First-principles data

the transition state of the gas-phase protolysis Pt(CH3O)(CH3)2Cp + CH3OH → Pt(CH3O)2(CH3)Cp + CH4, singlet path by ωB97X-D3(BJ) → Pt-C distance (breaking bond) 2.27 Å, Pt-C Mayer bond order (breaking bond) 0.53, H-O distance (breaking bond) 1.40 Å, H-O Mayer bond order (breaking bond) 0.29, Pt-O distance (forming bond) 2.13 Å, Pt-O Mayer bond order (forming bond) 0.41
Al7BN8 [Cm], nickel incorporated on the boron sublattice, alloy with an ordered atomic arrangement by DFT-r2SCAN → distance from the Ni atom to its nearest neighbour, N (charge -2) 2.03 Å, displacement of the Ni atom from the lattice site (charge -2) 0.31 Å
amorphous SiO2 with 4.1 F per nm², etch step (*O)3SiF + CH3F(g) → (*O)2SiF2 + *OCH3 (CH3F breaking the Si-O back bond), at the Si that starts bonded to F at 1.56, O at 1.61, O at 1.62 and O at 1.64 Å, whose 1.61 Å bond breaks, 1.45 nm² cell by HSE06-D3(BJ)//r²SCAN+rVV10 with a ωB97M-V cluster correction (remark: r2SCAN+rVV10 missed its lab check on barriers; one patch of a glass that a learned potential made; one site of one small amorphous model; other bonds change too; the surface is metastable, as it has a lower form) → activation barrier (from the adsorbed state) 2.79 eV, transition-state energy (relative to the separated reactants) 2.47 eV, reverse barrier (from an intermediate) 1.86 eV, overall barrier (largest rise from any state to a later one) 2.79 eV
Ru/o-Hf0.5Zr0.5O2/Ru stack in short circuit ((111)-oriented Pca2_1 film, (0001)-oriented metal), 6 cation planes thick, ordered alloy, hcp Ru strained to fit the film, single domain, polarization counted from cubic fluorite, with Ga in place of all the outermost cations and 1/2 O removed for each outermost cation at its top interface, polarized toward the top interface by RPBE on r²SCAN+rVV10 geometries (remark: not checked against measurements; an interface reacted) → out-of-plane electric field in the film (negative if it opposes the polarization) 5.5 MV/cm
amorphous In-Ga oxide (In:Ga = 1:1), O atom (neighbours In at 2.07 Å (which has 5 O), In at 2.09 Å (6 O), In at 2.09 Å (6 O)), defect-free, quenched sample 8, 1 eV broadening, energy scale calibrated to ZnO's measured peak by r²SCAN with half a core hole (remark: not checked against measurements; a learned potential made the glass) → peak cross-section of the O K-edge absorption (1st of 2 peaks) 1.16 Mb, peak cross-section of the O K-edge absorption (2nd of 2 peaks) 0.86 Mb
Si [Fd-3m], Si-site Al at a perfect (undissociated) screw dislocation, Burgers vector 1/2⟨110⟩, line along ⟨110⟩, core structure: glide set, reconstructed with a double period, one defect per 15.4 Å of line by HSE06 on r²SCAN geometries (remark: not checked against measurements) → most stable charge state (at the core, Fermi level at mid-gap) -1 e, most stable charge state (in the bulk, Fermi level at mid-gap) -1 e
Fe_3/AlN(10-10) (clean surface), lowest-energy structure lying parallel to the surface by r²SCAN+rVV10 → shortest Fe-Fe distance within the cluster 2.23 Å, shortest distance to a surface N atom 1.89 Å, net Bader charge on the cluster -0.02 e, net Hirshfeld spin moment on the cluster 9.9 μB, adhesion energy against the free cluster frozen in this shape (positive if bound) 5.56 eV
amorphous Ga2O3, Ga atom (bonded to 5 O at 1.87 to 2.09 Å) (the lower in coupling of 2 such), defect-free, quenched sample 6 by HSE06 on r²SCAN geometries (remark: such values missed their lab check; a learned potential made the glass) → quadrupole coupling C_Q of ⁷¹Ga -28.1 MHz
TeO2 in non-crystalline form, reaction Te-O + HF → Te-F + H-O of one molecule with one Te-O bond, single typical site: bond length 2.13 Å, Te under attack with 4 O neighbors, departing O with 2 Te neighbors and a bond angle of 132° by PBE0-D3(BJ) on r²SCAN+rVV10 geometries (remark: a learned potential made the glass; the molecule splits at another bond first; the attacked bond doesn't fully break) → calculated gap of the cell at Γ (in the product) 4.59 eV
cyclopenta-1,3-diene adsorbed on Al-terminated NiAl(100) by detailed balance with unit sticking on optB88-vdW//rev-vdW-DF2 (remark: the same calculation in rev-vdW-DF2 missed its lab check on binding energies) → log10 of the desorption rate constant in s⁻¹ (200 °C) -10.6, log10 of the desorption rate constant in s⁻¹ (300 °C) -5.5, log10 of the desorption rate constant in s⁻¹ (400 °C) -2.0
sphalerite (ZnS), vacancy-hydrogen pair (V_{S}–H_{i}), defect charge of +1 by DFT-r2SCAN (remark: such values missed their lab check, which had only other elements) → initial-state Zn 2p binding-energy shift from the perfect crystal (mean over 2 atoms 1.9 Å from the defect's centre) 0.54 eV, initial-state Zn 2p binding-energy shift from the perfect crystal (mean over 2 atoms 3.1 Å from the defect's centre) 1.01 eV, initial-state S 2p binding-energy shift from the perfect crystal (mean over 4 atoms 3.6 Å from the defect's centre, the lower in value of 2 sorts there) 0.32 eV, initial-state S 2p binding-energy shift from the perfect crystal (mean over 2 atoms 3.6 Å from the defect's centre, the higher in value of 2 sorts there) 0.41 eV, initial-state S 2p binding-energy shift from the perfect crystal (one atom 3.9 Å from the defect's centre) 0.53 eV, initial-state S 2p binding-energy shift from the perfect crystal (mean over 4 atoms 4.1 Å from the defect's centre) 0.57 eV
parallel bilayer GaSe-type InTe, AbbA BccB to AbbA CaaC sliding pathway, stacking listed bottom to top, anions in uppercase by HSE06-D3(BJ) on r²SCAN+rVV10 geometries (remark: not checked against measurements) → change in the electrostatic potential step (vacuum above minus below) 62.7 mV, switchable 2D polarization (half the magnitude of the change in the vertical dipole per area) 0.277 pC/m